Simulation summary

With HSE06, we obtain for a (11-20)-oriented rhombohedral BaCu surface (space group #166) (8.7 Å slab) (remark: doubtful: it includes the strain energy of another functional's geometry) a surface energy γ of 0.48 J/m^2.